Na2TaNbO6 (Pmm2) (under 12 GPa pressure) was studied in LAK (remark: doubtful), where its orientationally averaged effective hole mass (harmonic average) equals 1.599 m_0.
In4Se3S (P3m1) was studied in PBE+rVV10L, where its orientationally averaged effective hole mass (harmonic average) equals 0.146 m_0.
Within PW91, GeSi9 (I-4m2) is found to have an orientationally averaged effective hole mass (harmonic average) of 0.195 m_0.
Al3PAs2 (I-4m2) (in the unit cell of Ga3PAs2) was studied in DFT-LDA, where its orientationally averaged effective hole mass (harmonic average) equals 0.275 m_0, its GH equals 45.03 GPa, its aggregate Young's modulus Y (VRH) equals 114.1 GPa, its elastic stiffness constant C11 equals 151.1 GPa and its elastic stiffness constant C12 equals 33.34 GPa.
Ga5P3As2 (R3m) (under uniaxial strain of -3% in the [1-100] direction) was studied in vdW-DF2, where its orientationally averaged effective hole mass (harmonic average) equals 0.130 m_0.
AlB7N6P2 (Cm) was studied in PBE+D3(BJ), where its orientationally averaged effective hole mass (harmonic average) equals 0.417 m_0.
Within GLLB-SC, MgZn3S3Se (Pm) is found to have an orientationally averaged effective hole mass (harmonic average) of 0.468 m_0.
Within RPBE, Cu3NbSe3S (R3m) (+2% biaxial strain in the (11-20) plane, other dimensions held) is found to have an orientationally averaged effective hole mass (harmonic average) of 0.684 m_0.
Sn2BiTaO6 (Pmm2) was studied in r²SCAN (remark: doubtful), where its orientationally averaged effective hole mass (harmonic average) equals 2.813 m_0.
Within rSCAN, KSrVO4 (Pnma) (+3% biaxial strain in the (100) plane) (remark: doubtful) is found to have an orientationally averaged effective hole mass (harmonic average) of 2.763 m_0.
Within r²SCAN+D4, CuGaSiO4 (Cc) (+1% equibiaxial strain in (001)) (remark: doubtful) is found to have an orientationally averaged effective hole mass (harmonic average) of 5.317 m_0.
Within GGA-PBE, In3GaO6 (R3) (remark: doubtful) is found to have an orientationally averaged effective hole mass (harmonic average) of 1.682 m_0.
Within GGA-PBEsol, CuAlAs2P2 (C2) is found to have an orientationally averaged effective hole mass (harmonic average) of 0.379 m_0.
Within r²SCAN+rVV10, YSc4GaN6 (Cm) is found to have an orientationally averaged effective hole mass (harmonic average) of 0.561 m_0.
HfZrO4 (Pmmn) (+2% equibiaxial strain in (001), other strain components zero) was studied in vdW-DF-cx (remark: doubtful), where its orientationally averaged effective hole mass (harmonic average) equals 1.382 m_0.
Within r²SCAN+rVV10, hexagonal YAlO3 (P63/mmc) is found to have an orientationally averaged effective hole mass (harmonic average) of 1.210 m_0.
LaYSc2O6 (Cm) (+2.25% uniaxial strain along [100], other dimensions held) was studied in r²SCAN, where its orientationally averaged effective hole mass (harmonic average) equals 2.422 m_0, its total energy per atom referenced to zero strain equals 3.595 meV atom⁻¹ and its axial stress under uniaxial loading (tensile positive) equals 4.109 GPa.
AlB2N2P (P3m1) was studied in r²SCAN (remark: doubtful), where its orientationally averaged effective hole mass (harmonic average) equals 0.366 m_0.
La2YAl3O9 (Cmmm) was studied in GGA-PBE, where its orientationally averaged effective hole mass (harmonic average) equals 0.867 m_0.
LiAgGa2S4 (I-42m) (+2.4% equibiaxial strain in (001)) was studied in PBEsol+D3, where its orientationally averaged effective hole mass (harmonic average) equals 0.597 m_0.
Within PW91, Ge2N2O (Cmc21) (+1.5% equibiaxial strain in (001), other strain components zero) (remark: doubtful) is found to have an orientationally averaged effective hole mass (harmonic average) of 1.562 m_0.
Pb2ZrTiO6 (P4mm) (-3.6% equibiaxial strain in (100), other strain components zero) was studied in GGA-PBE, where its orientationally averaged effective hole mass (harmonic average) equals 0.468 m_0, its total energy per atom referenced to zero strain equals 26.82 meV atom⁻¹ and its average in-plane stress (σxx + σyy)/2 (tensile > 0) equals -8.965 GPa.
Within GGA-PBE, Al4Ga3As7 (R3m) is found to have an orientationally averaged effective hole mass (harmonic average) of 0.150 m_0.
SiC3 (Imm2) was studied in GFN1-xTB (tight binding), where its orientationally averaged effective hole mass (harmonic average) equals 1.047 m_0.